Na8Si(SO4)6 in P-3
functional: G0W0@r2SCAN
theoretical E_g^G₀W₀: 9.48 eV

Ca4GeSiO8 in P2_1/m
functional: G0W0@r2SCAN
theoretical E_g^G₀W₀: 6.78 eV

UO2(SeO4) (uranyl selenate) in P2_1/c
functional: G0W0@r2SCAN
theoretical E_g^G₀W₀: 5.69 eV

RbKLi2O2 in Pcca
functional: G0W0@r2SCAN
theoretical E_g^G₀W₀: 5.16 eV

MgCaSrGeSiO7 in P2_1
functional: G0W0@r2SCAN
theoretical E_g^G₀W₀: 7.17 eV

Rb3NaMg6Sn2O12 in C2/m
functional: G0W0@r2SCAN
theoretical E_g^G₀W₀: 5.93 eV

SiP2O7 (silicon pyrophosphate) in P6_3/m
functional: G0W0@r2SCAN
theoretical E_g^G₀W₀: 10.15 eV

Ti2CaO5 in Pmmn
functional: G0W0@r2SCAN
theoretical E_g^G₀W₀: 5.54 eV

ScLu2Ba3Li3O9 in C222_1
functional: G0W0@r2SCAN
theoretical E_g^G₀W₀: 5.10 eV

KLaTe2 in R-3m
functional: G0W0@r2SCAN
theoretical E_g^G₀W₀: 2.67 eV

Ge5O(AsO4)6 in R-3, atoms: as cut
functional: G0W0@r2SCAN
theoretical E_g^G₀W₀: 6.11 eV

RbLiBa2Th4CO3F12 in Cmmm
functional: G0W0@r2SCAN
theoretical E_g^G₀W₀: 4.65 eV